We ran r2SCAN on hexagonal Mg3NiRh2Zn3 in P-62m, hexagonal and found that its electrons per atom (filled shells, Ni 3d) is 9.1, its band centre from the Fermi level (filled shells, Ni 3d) is -1.69 eV, its electrons per atom (filled shells, Rh 4d) is 8.9, its band centre from the Fermi level (filled shells, Rh 4d) is -2.06 eV, its electrons per atom (filled shells, Zn 3d) is 10 and its band centre from the Fermi level (filled shells, Zn 3d) is -7.33 eV.
When monoclinic CoZr2 in C2/m, monoclinic is calculated with r2SCAN, the electrons per atom (filled shells, Zr 4d) is 3.1, the band centre from the Fermi level (filled shells, Zr 4d) is -1.89 eV, the electrons per atom (filled shells, Co 3d) is 7.9 and the band centre from the Fermi level (filled shells, Co 3d) is -2.01 eV.
When Ti6PtSb in Pm-3 is calculated with r2SCAN, the electrons per atom (filled shells, Ti 3d) is 3.0, the band centre from the Fermi level (filled shells, Ti 3d) is -1.27 eV, the electrons per atom (filled shells, Pt 5d) is 8.8, the band centre from the Fermi level (filled shells, Pt 5d) is -3.94 eV, the electrons per atom (filled shells, Sb 5s) is 1.5 and the band centre from the Fermi level (filled shells, Sb 5s) is -10.75 eV.
When Dy2Co3Ge5 in C2/c is calculated with r2SCAN, the electrons per atom (filled shells, Ge 4p) is 2.8 and the band centre from the Fermi level (filled shells, Ge 4p) is -3.73 eV.
When tetragonal In2MgPd2 in P4/mbm, tetragonal is calculated with r2SCAN, the electrons per atom (filled shells, Pd 4d) is 9.4, the band centre from the Fermi level (filled shells, Pd 4d) is -3.55 eV, the electrons per atom (filled shells, In 5s) is 1.1, the band centre from the Fermi level (filled shells, In 5s) is -6.41 eV, the electrons per atom (filled shells, In 5p) is 2.4 and the band centre from the Fermi level (filled shells, In 5p) is -3.34 eV.
When tetragonal CoIr3Sc2Si4 in P-4m2, tetragonal is calculated with r2SCAN, the electrons per atom (filled shells, Si 3p) is 2.9 and the band centre from the Fermi level (filled shells, Si 3p) is -4.37 eV.
We ran r2SCAN on tetragonal Ba2CaGe4Zn3 in P-4m2, tetragonal and found that its electrons per atom (filled shells, Ge 4p) is 3.8 and its band centre from the Fermi level (filled shells, Ge 4p) is -1.82 eV.
When orthorhombic AgGa3Sr2 in Fmmm, orthorhombic is calculated with r2SCAN, the electrons per atom (filled shells, Ag 4d) is 9.8, the band centre from the Fermi level (filled shells, Ag 4d) is -4.95 eV, the electrons per atom (filled shells, Ga 4s) is 1.3, the band centre from the Fermi level (filled shells, Ga 4s) is -6.22 eV, the electrons per atom (filled shells, Ga 4p) is 2.7 and the band centre from the Fermi level (filled shells, Ga 4p) is -1.95 eV.
We ran r2SCAN+U on cubic Fe2O7Y2 in Fd-3m, cubic and found that its electrons per atom (filled shells, Y 4d) is 1.1, its band centre from the Fermi level (filled shells, Y 4d) is -3.45 eV, its electrons per atom (filled shells, Fe 3d) is 5.6, its band centre from the Fermi level (filled shells, Fe 3d) is -6.17 eV, its electrons per atom (filled shells, O 2p) is 5.0 and its band centre from the Fermi level (filled shells, O 2p) is -2.96 eV.
We ran r2SCAN+rVV10 on NaPuTeSe in R3m and found that its electrons per atom (filled shells, Pu 6d) is 2.1, its electrons per atom (filled shells, Pu 5f) is 5.3, its band centre from the valence band top (filled shells, Pu 5f) is -0.92 eV, its electrons per atom (filled shells, Te 5s) is 1.6, its band centre from the valence band top (filled shells, Te 5s) is -10.60 eV and its electrons per atom (filled shells, Te 5p) is 4.6.
When monoclinic Al3CaPt2 in C2/m, monoclinic is calculated with r2SCAN, the electrons per atom (filled shells, Pt 5d) is 9.1, the band centre from the Fermi level (filled shells, Pt 5d) is -4.14 eV, the electrons per atom (filled shells, Al 3p) is 2.2 and the band centre from the Fermi level (filled shells, Al 3p) is -3.73 eV.
When orthorhombic Rh3TaZn2 in Cmmm, orthorhombic is calculated with r2SCAN, the electrons per atom (filled shells, Ta 5d) is 3.8, the band centre from the Fermi level (filled shells, Ta 5d) is -3.93 eV, the electrons per atom (filled shells, Rh 4d) is 8.5, the band centre from the Fermi level (filled shells, Rh 4d) is -3.20 eV, the electrons per atom (filled shells, Zn 3d) is 10 and the band centre from the Fermi level (filled shells, Zn 3d) is -7.49 eV.